Calculated properties

r²SCAN run on orthorhombic As1 Mo2 P1 [Imm2, #44] finished: shear modulus = 105 GPa, Young's modulus = 271 GPa, Poisson ratio = 0.29, density = 8.07 g/cm³, hydrostatic bulk modulus = 210 GPa, universal anisotropy index = 0.50
r²SCAN+U run on bandylite (Cu[B(OH)4]Cl) finished: mean Bader charge (Cu) = 1.31 e, mean Bader charge (H) = 0.62 e, mean Bader charge (B) = 2.45 e, mean Bader charge (O) = -1.37 e, mean Bader charge (Cl) = -0.74 e
r²SCAN+rVV10 run on BaZn3Sb3 [R-3] finished: volume = 29.2 Å³ per atom
r²SCAN+rVV10 shifted to the HSE06 gap run on NaCu2HfCl8 [P-1] finished: refractive index at long wavelengths = 2.10, electronic permittivity = 4.41, refractive index at 589 nm = 1.77, birefringence at long wavelengths = 0.656, birefringence at 589 nm = 0.225, onset of direct absorption at 1 per μm = 1.02 eV